Simulation summary

crystal  system  method  remark  result
In-O bond breaking by H$_{2}$O$_{2}$(aq), without O-O scission, in In$_{2}$O$_{3}$ modeled as an InCl$_{2}$(H$_{2}$O)-OIn(OH)$_{2}$(H$_{2}$O) cluster  3 additional explicit H₂O, etchant at 1 mol L⁻¹, path starting with binding of the new group at the metal center  PBE0-D3(BJ)/SMD//B3LYP-D4  this method missed its lab check; in ωB97M-V/SMD it lies below a neighboring minimum, so is no barrier from that side; includes the metal's uptake of water; the metal may hold too few waters; forms with a further bridge, which can be much lower, were left out  G$_{rel}$ of the 2nd TS (H transfer, 25 °C, reference: reactants at infinite separation) -32.7 kJ mol⁻¹
Si–Ge bond scission in aqueous SiH(GeH$_{3}$)(OH)-GeH$_{3}$, a molecular model of SiGe, by H2O with the aid of NH$_{3}$  3 additional explicit H₂O, etchant at 1 mol L⁻¹, associative reaction path  ωB97M-V/C-PCM//B3LYP-D4  this method missed its lab check; in ωB97M-V/SMD it lies below a neighboring minimum, so is no barrier from that side  ΔG‡(TS2) with respect to the separated reactants for Si–Ge bond scission at 25 °C 37.1 kJ mol⁻¹